Computed values

- perovskite BaZrO$_{3}$ supercell of 8 formula units with 1 Zr replaced by In and 1 H added interstitially, lowest arrangement found, stress-free, space group Pm, pseudocubic axes a ≤ b ≤ c: PBEsol on r2SCAN+rVV10 geometries (remark: not checked against measurements) mean Born effective charge Z*$_{aa}$ of H 0.61 e, mean H BEC along b 0.76 e, mean H Born charge Z* parallel to the c axis 0.36 e
- perovskite BaZrO3 with 1 Sc for Zr and 1 interstitial H in 8 formula units, lowest arrangement found, stress-free, space group Pm, pseudocubic axes a ≤ b ≤ c: PBEsol on r2SCAN+rVV10 geometries (remark: not checked against measurements) mean Born effective charge Z*$_{aa}$ of H 0.67 e, mean H BEC along b 0.76 e, mean H Born charge Z* parallel to the c axis 0.35 e